DFT results

Formula, Symmetry, System, Functional, Remark, Result
amorphous Ga-Zn-O with Ga:Zn = 1:1, -, "O atom (neighbours Ga at 1.88 Å (which has 4 O), Ga at 1.92 Å (4 O), Ga at 1.98 Å (4 O); 1.92 Å from the defect) at an O vacancy (charge +2; the missing O was bonded to 2 Ga and 2 Zn; nearest metals Ga at 1.8 Å, Ga at 2.4 Å, Zn at 2.5 Å, Zn at 2.8 Å and Zn at 2.8 Å)", LAK with a full core hole on r2SCAN geometries, such values missed their lab check; a learned potential made the glass; includes a lasting rearrangement of the glass, change in oxygen K-edge X-ray absorption onset energy from that of the same atom without the defect 0.04 eV; O K-edge NEXAFS centroid shift referenced to the same atom without the defect -0.27 eV
amorphous In-Ga-O with In:Ga = 1:1, -, "Ga atom (bonded to 6 O; to 5 O without the defect; 4.00 Å from the defect) at an O vacancy holding two H (charge 0; as two H on metals; the missing O was bonded to 3 Ga; nearest metals Ga at 1.6 Å, Ga at 2.1 Å, Ga at 2.4 Å, In at 3.3 Å and Ga at 3.4 Å)", r2SCAN meta-GGA, such values missed their lab check; a learned potential made the glass; includes a lasting rearrangement of the glass, ⁷¹Ga C_Q -25.4 MHz; EFG tensor asymmetry 0.24
adsorbate-free monoclinic HfO2(-111), -, "band of the antisymmetric Hf-O stretch of O bonded to three Hf (mixed with the antisymmetric Hf-O stretch of O bonded to two Hf; skeletal bend at Hf bonded to seven O; one mode per cell) at the reacting site after the step HfCl3* → HfCl2* + Cl* (earlier: HfCl4 dissociates at its bond to Cl), 1.3 nm² supercell", DFT (PBEsol), "not checked against measurements; the product may have lower forms; less sure, as it couples to atoms that were held; rough, from few k-points", IR intensity per cell summed over both in-plane directions 850 km/mol
"amorphous multicomponent oxide with In, Ga and Zn cations in a mole ratio of 1:4:1", -, "O atom (of a hydroxyl; neighbours Ga at 2.06 Å (which has 5 O), In at 2.12 Å (5 O); H at 0.993 Å; 0.99 Å from the defect) at interstitial H (charge -1; as a hydroxyl; nearest metals Ga at 2.4 Å, In at 2.4 Å, Ga at 2.5 Å, Zn at 2.6 Å and Ga at 2.7 Å)", LAK ΔSCF on r2SCAN geometries, "a learned potential made the glass; metals trap two of the electrons, and in HSE06 such forms are almost never as stable as charge +1; without the cell's charged background, about 0.2 eV higher per unit of positive charge", core-electron binding energy shift ΔCEBE of O 1s from the O mean in the defect-free film 0.63 eV
"aqueous conversion of [Sn(C3H2O4)2]²⁻ (seesaw, singlet, ligand bound by 4 carboxyl O) to [Sn(C3H2O4)2(H2O)]²⁻ (seesaw, singlet, ligand bound by 3 carboxyl O)", -, "balanced by liquid water; ligand, in any protonation state: malonate", ωB97M-V/SMD//B3LYP-D4 with no outer waters, not checked against measurements, standard Gibbs free energy change at 25 °C 23.8 kJ/mol
amorphous In2O3, -, "O atom (neighbours In at 2.09 Å (which has 6 O), In at 2.12 Å (6 O), In at 2.19 Å (5 O); 3.82 Å from the defect) at interstitial H (charge -1; as H on metal; nearest metals In at 1.9 Å, In at 2.1 Å, In at 2.9 Å, In at 3.3 Å and In at 3.4 Å)", HSE06 ΔSCF on r2SCAN geometries, "not checked against measurements; a learned potential made the glass; usually not the lowest form at this charge; without the cell's charged background, about 0.2 eV higher per unit of positive charge", core-electron binding energy shift ΔCEBE of O 1s from the O mean in the defect-free film -0.71 eV
amorphous InGaZnO4, -, "O atom (bonded to 1 In, 1 Ga and 1 Zn; 3.64 Å from the defect) at an O vacancy holding one H (charge -1; as H on metal; the missing O was bonded to 2 Ga and 1 Zn; nearest metals Ga at 1.4 Å, Zn at 1.9 Å, Ga at 2.3 Å, Ga at 3.0 Å and Zn at 3.4 Å)", r2SCAN meta-GGA, "not checked against measurements; a learned potential made the glass; it may ionize in a larger cell; metals trap two of the electrons, and in HSE06 such forms are almost never as stable as charge +1; without the cell's charged background, about 0.2 eV higher per unit of positive charge; with the core hole its sign may differ", O 1s XPS binding energy shift (initial-state approximation) referenced to the mean of all O sites in the defect-free film -0.61 eV; initial-state ΔBE(O 1s) vs. the same atom without the defect -0.23 eV
Li substituting for Ti in amorphous TiSi, -, arithmetic mean over sites, PBEsol on r2SCAN geometries, not checked against measurements; a learned potential made the glass; only 2 sites gave a value; sites were chosen for an easy hop of the host's atom, "vacancy-assisted diffusion activation energy measured from the Ti self-diffusion value (difference of migration barriers, less the binding to the vacancy) -0.80 eV"
AlAs, F-43m, "interstitial Cu at the As core of the 90° Shockley partial, Burgers vector 1/6⟨112⟩, line along ⟨110⟩, glide plane (111), core structure: glide set, with the double-period reconstruction, one defect per 16.1 Å of line", r2SCAN meta-GGA, not checked against measurements, "charge transition level ε(+1/-1) in the bulk, relative to the VBM 1.80 eV"
cubic zinc selenide, -, "vacancy on the selenium sublattice (VSe), total magnetization (μB): 0 for q = +2, 1 for q = +1", HISS, one charge is never the lowest (negative U); from an extrapolated curve; such values missed their lab check, "E_rel (q = +1, from the q = +2 geometry) 0.77 eV"
zinc-blende GaSb, F-43m, "interstitial H, charge +1", DFT (PBEsol), its small supercell probably lowers the symmetry, shortest H–Sb interatomic distance 1.78 Å; shortest H–Ga interatomic distance 1.80 Å; hydrogen–antimony separation for the 2nd through 4th closest neighboring antimony atoms 3.41 Å; hydrogen–gallium separation for the 2nd through 4th closest neighboring gallium atoms 3.47 Å
hydrogen interstitial (H_i) in amorphous In-Mg oxide with In:Mg = 5:1, -, "structure 3, 145 atoms per cell, E_F = E_C, μ = ½E(H2)", r2SCAN meta-GGA, a learned potential made the glass; not checked against measurements, "lowest defect formation energy over all sites, charge state +1 -1.46 eV; lowest formation energy over sites at charge -1, considering only hydride configurations at -1 1.47 eV"
"AlN(0001), with three F for every four top Al atoms, after replacing 2.0 N per nm² by 3 F each", -, surface unit cell of 1.00 nm², r2SCAN+rVV10, "a rebuilt layer, which a real surface needn't reach; from a provisional projection; the polar slab has an unscreened field", "average ICOHP of intact back bonds to F and N before modification, for surface Al that bonds to 1 added F -5.52 eV; ICOHP_avg of unbroken back bonds to F and N (modified surface, surface Al bonded to 1 added F) -5.78 eV"
HfO2 on In3GaZn2O8 (both amorphous), -, In atom (bonded to 1 H at 1.83 Å and 4 O at 2.02 to 2.19 Å; bonded to the added H; 1.3 Å into the amorphous In3GaZn2O8 from the interface) at an O vacancy with added 2 H (charge +2; 1.3 Å into the amorphous In3GaZn2O8 from the interface) in a stack, r2SCAN ΔSCF on HSE06 geometries, atoms' shifts narrowly missed their lab check; one small model of the interface, "In 3d core-electron binding energy shift (ΔCEBE), zeroed at the interior average of the amorphous In3GaZn2O8 film without the defect 0.47 eV"
monoclinic zirconia, -, "aluminum–hafnium defect pair (AlZr–HfZr), charge -1, atom: Al with 6 O at 1.86 to 2.13 Å, part of the defect", HSE06 ΔSCF on r2SCAN geometries, "such values missed their lab check, which had only other elements", Al 2p core-level shift with respect to Al_Zr in the -1 charge state 0.01 eV
"hydroxylated anatase-phase TiO2 (001), terminal OH site density 4.7 per nm²", -, "reaction O-TiBr3* + H2O → O-TiBr2(OH)* + HBr (co-reactant's ligand exchange; following O-H* + TiBr4 → O-TiBr3* + HBr; the grafted Ti is bonded to one O and one OH of the surface), surface cell area 1.28 nm²", r2SCAN+rVV10, this method missed its lab check on barriers; the barrier may be largely the molecule's release from another site; the saddle covers only part of the step; the saddle may be that of another motion, "activation energy from the adsorbed state 0.63 eV; apparent activation energy (TS relative to the separated reactants) -0.24 eV; reverse barrier from an intermediate 0.22 eV; maximum uphill energy along the full pathway through desorption, from any state to any later one 0.97 eV"